First-principles data

Q: What does PBEsol give for MoNbTaP3 (P-6, No. 174) (remark: doubtful)?
A: The λ is 0.231.

Q: What does r2SCAN give for fluorite-type gold dialuminide (5 GPa)?
A: The λ is 0.332 and the electron MFP at 300 K is 19.52 nm.

Q: What does PBEsol give for bcc vanadium metal (under biaxial strain of +0.5% in the (001) plane) (remark: doubtful)?
A: The λ is 1.561.
Experiment gives unstrained V (Im-3m) an electron–phonon coupling constant of 0.6 (empirical, from tunnelling or Tc measurements).

Task: estimate the r2SCAN result for W7Ta (Im-3m, No. 229) (remark: doubtful).
Answer: λ 0.200

Q: What does r2SCAN give for B2 RuTi (Pm-3m, No. 221)?
A: The λ is 0.128 and the electron MFP at 300 K is 37.02 nm.

Task: estimate the PBEsol result for rock-salt scandium monoselenide (Fm-3m, No. 225) (remark: doubtful).
Answer: λ 1.100 and electron MFP at 300 K 2.043 nm

Q: What does r2SCAN give for hcp yttrium (under biaxial strain of +1.5% in the (11-20) plane, other dimensions fixed)?
A: The λ is 0.690 and the electron MFP at 300 K is 1.947 nm.
Experimentally, unstrained Y (α, P63/mmc) has an electron–phonon coupling constant of 0.3.

Q: What does PBEsol give for δ-hafnium(III) nitride?
A: The λ is 0.724 and the electron MFP at 300 K is 6.035 nm.